With r2SCAN+rVV10, we obtain for C24H42As2Br2Pd in P-1 an average volume per atom of 9.4 Å^3/atom.